Computed values

| Compound | Symmetry | Theory | Result |
|---|---|---|---|
| CaMnP4O12 | C2/c | r2SCAN+U | avg. on-site spring constant k of Ca 145 N/m; avg. on-site spring constant k of Mn 145 N/m; avg. on-site spring constant k of P 1037 N/m; avg. on-site spring constant k of O 388 N/m |
| Nd1 O2 Rb1 | R3̄m, no. 166 | r²SCAN | avg. on-site spring constant k of Rb 45 N/m; avg. on-site spring constant k of Nd 201 N/m; avg. on-site spring constant k of O 107 N/m |
| Mg1 Ni1 O2 | I4₁/amd, no. 141 | r2SCAN+U | avg. on-site spring constant k of Mg 183 N/m; avg. on-site spring constant k of Ni 211 N/m; avg. on-site spring constant k of O 191 N/m |
| Ag2 Al1 In1 Se4 | I4̄, no. 82 | r2SCAN+rVV10 | avg. on-site spring constant k of Ag 49 N/m; avg. on-site spring constant k of In 141 N/m; avg. on-site spring constant k of Al 168 N/m; avg. on-site spring constant k of Se 130 N/m |
| ordered Hg₀.₂₅Cd₀.₇₅S | Pmn2₁, no. 31 | r2SCAN+rVV10 | avg. on-site spring constant k of Hg 71 N/m; avg. on-site spring constant k of Cd 97 N/m; avg. on-site spring constant k of S 125 N/m |
| Ba1 O6 Ru1 Te1 | P312, no. 149 | r²SCAN | avg. on-site spring constant k of Ba 79 N/m; avg. on-site spring constant k of Ru 529 N/m; avg. on-site spring constant k of Te 638 N/m; avg. on-site spring constant k of O 211 N/m |
| Ni1 Sc6 Te2 | P6̄2m, no. 189 | r²SCAN | avg. on-site spring constant k of Sc 87 N/m; avg. on-site spring constant k of Ni 54 N/m; avg. on-site spring constant k of Te 109 N/m |
| Mg1 N1 Sc3 | Pm3̄m, no. 221 | r²SCAN | avg. on-site spring constant k of Sc 119 N/m; avg. on-site spring constant k of Mg 85 N/m; avg. on-site spring constant k of N 132 N/m |
| Cu2 Ni1 O4 Sn1 | P2/m, no. 10 | r2SCAN+U | avg. on-site spring constant k of Cu 169 N/m; avg. on-site spring constant k of Ni 201 N/m; avg. on-site spring constant k of Sn 419 N/m; avg. on-site spring constant k of O 237 N/m |
| C7 V8 | P4₃32, no. 212 | r²SCAN | avg. on-site spring constant k of V 287 N/m; avg. on-site spring constant k of C 293 N/m |
| YBiO4 | P2/c | r²SCAN | avg. on-site spring constant k of Y 206 N/m; avg. on-site spring constant k of Bi 422 N/m; avg. on-site spring constant k of O 179 N/m |
| F1 H1 Mg1 O1 | Pnma, no. 62 | r²SCAN | avg. on-site spring constant k of Mg 190 N/m; avg. on-site spring constant k of O 417 N/m; avg. on-site spring constant k of H 291 N/m; avg. on-site spring constant k of F 107 N/m |
| Fe1 O6 Sr3 Y1 | R3̄c, no. 167 | r2SCAN+U | avg. on-site spring constant k of Sr 119 N/m; avg. on-site spring constant k of Y 283 N/m; avg. on-site spring constant k of Fe 238 N/m; avg. on-site spring constant k of O 135 N/m |
| Ag3SnCl8 | C222 | r2SCAN+rVV10 | avg. on-site spring constant k of Ag 61 N/m; avg. on-site spring constant k of Sn 223 N/m; avg. on-site spring constant k of Cl 70 N/m |
| Hf1 N2 O1 Zr1 | I4mm, no. 107 | r²SCAN | avg. on-site spring constant k of Hf 428 N/m; avg. on-site spring constant k of Zr 403 N/m; avg. on-site spring constant k of O 209 N/m; avg. on-site spring constant k of N 262 N/m |
| Ba1 F6 Pd1 Sr1 | Aea2, no. 41 | r²SCAN | avg. on-site spring constant k of Ba 126 N/m; avg. on-site spring constant k of Sr 107 N/m; avg. on-site spring constant k of Pd 374 N/m; avg. on-site spring constant k of F 95 N/m |
| Li1 P1 Zn1 | F4̄3m, no. 216 | r²SCAN | avg. on-site spring constant k of Li 54 N/m; avg. on-site spring constant k of Zn 85 N/m; avg. on-site spring constant k of P 147 N/m |
| Ga2 Ni3 Y1 | P6/mmm, no. 191 | r²SCAN | avg. on-site spring constant k of Y 93 N/m; avg. on-site spring constant k of Ni 131 N/m; avg. on-site spring constant k of Ga 137 N/m |
| MgAs2O6 | P-31m | r²SCAN | avg. on-site spring constant k of Mg 114 N/m; avg. on-site spring constant k of As 629 N/m; avg. on-site spring constant k of O 297 N/m |
| Al2 Ca1 P4 Sr2 | C2/m, no. 12 | r²SCAN | avg. on-site spring constant k of Sr 61 N/m; avg. on-site spring constant k of Ca 96 N/m; avg. on-site spring constant k of Al 151 N/m; avg. on-site spring constant k of P 123 N/m |
| Be4 Na1 O7 Sb1 | P6₃mc, no. 186 | r²SCAN | avg. on-site spring constant k of Na 32 N/m; avg. on-site spring constant k of Be 264 N/m; avg. on-site spring constant k of Sb 661 N/m; avg. on-site spring constant k of O 296 N/m |
| Cl6 Hf1 K1 Li1 | P3̄1c, no. 163 | r2SCAN+rVV10 | avg. on-site spring constant k of K 34 N/m; avg. on-site spring constant k of Li 25 N/m; avg. on-site spring constant k of Hf 253 N/m; avg. on-site spring constant k of Cl 76 N/m |
| Mg2 S8 V1 Y3 | R3̄m, no. 166 | r²SCAN | avg. on-site spring constant k of Y 152 N/m; avg. on-site spring constant k of Mg 88 N/m; avg. on-site spring constant k of V 114 N/m; avg. on-site spring constant k of S 114 N/m |
| Ba1 Cu9 Si4 | I4/mcm, no. 140 | r²SCAN | avg. on-site spring constant k of Ba 124 N/m; avg. on-site spring constant k of Cu 111 N/m; avg. on-site spring constant k of Si 125 N/m |